Calculated properties

We ran CCSD(T)//PBE0-D3(BJ) on the gas-phase reaction V(NtBu)Me3 → V(NtBu)Me2 + Me and found that its bond dissociation enthalpy at 298 K is 251.4 kJ/mol.
When the TS of the silylation TaI5(g) + SiH4(g) → Ta(SiH3)I4(g) + HI(g) (singlet path) is calculated with ωB97X-D3(BJ), the magnitude of the imaginary wavenumber is 42 cm⁻¹ and the sum of Hirshfeld charges on the atoms of the first reactant is 0.10 e.
When the aqueous reaction NH3 + Si(OH)(NHSiH3)3 → SiH3(NH2) + Si(OH)(NH2)(NHSiH3)2 (undissociated molecules at 1 mol/L in pure water, no explicit solvent) is calculated with LC-ωPBE-D3(BJ)/SMD//B3LYP-D4 (remark: checked against only a few measurements), the ΔG at 25 °C is 15.8 kJ/mol.
We ran transition-state theory on HSE06-D3(BJ)//r2SCAN+rVV10 on the ligand transfer O* + PCl3 → O-PCl2* + Cl*, which hands Cl to a top Si atom (originally bonded to 4 O) on amorphous SiO2 with a free OH coverage of 1.4 per nm² (1.45 nm² cell) (remark: not checked against measurements; one patch of a glass that a learned potential made; the site is in a strained three-membered ring; the surface is metastable, as it has a lower form) and found that its base-10 logarithm of the forward rate per unoccupied site in s⁻¹, from the gas at 1 Torr, 150 °C is -11.7, its base-10 logarithm of the forward rate per unoccupied site in s⁻¹, from the gas at 1 Torr, 250 °C is -9.4, its base-10 logarithm of the forward rate per unoccupied site in s⁻¹, from the gas at 1 Torr, 350 °C is -7.7, its log10(k/s⁻¹) from the adsorbed state at 150 °C is -6.5, its log10(k/s⁻¹) from the adsorbed state at 250 °C is -3.0 and its log10(k/s⁻¹) from the adsorbed state at 350 °C is -0.7.
When Br adatom on N/Ti-terminated TiN(100) is calculated with r2SCAN+rVV10//rev-vdW-DF2 (remark: the same calculation in rev-vdW-DF2 missed its lab check), the adsorption energy ΔE_ads (exothermic negative) is -3.76 eV and the energy of formation from HBr(g) and H2(g) is -2.07 eV.
When gaseous RhFCl2 (name: dichlorofluororhodium) is calculated with B2GP-PLYP-D3(BJ)//ωB97X-D3(BJ) (remark: not checked against measurements), the IE_v is 10.55 eV and the vertical EA is 3.53 eV.
We ran HSE06 on r2SCAN geometries on an H atom (neighbours Ga at 1.55 Å (which has 3 O); nearest O at 2.51 and 2.59 Å) at an O vacancy holding one H (charge -1; as H on metal; the missing O was bonded to 3 Ga; nearest metals In at 1.6 Å, Zn at 1.7 Å, In at 2.6 Å, Ga at 2.7 Å and Zn at 3.9 Å) in amorphous mixed oxide of indium, gallium and zinc in the atomic proportions 1:2:1 (remark: such values missed their lab check, which had only other elements; a learned potential made the glass; metals trap two of the electrons, and in HSE06 such forms are almost never as stable as charge +1) and found that its C_Q(²H) is 0.080 MHz and its asymmetry parameter η of the electric field gradient tensor is 0.02.
When HCOOH(ads) on F-precovered Mo(110) with an F areal density of 10.7 × 10^14 cm⁻² (1.12 nm² cell) is calculated with optB88-vdW//rev-vdW-DF2 (remark: the same calculation in rev-vdW-DF2 missed its lab check on clean surfaces; the layer rearranges into a higher form than its reference, and a lower one may exist; the layer has a lower arrangement that the search missed), the adsorption energy ΔE_ads (exothermic negative) is -1.40 eV and the change in adsorption energy relative to the clean surface (positive = weaker binding) is 0.32 eV.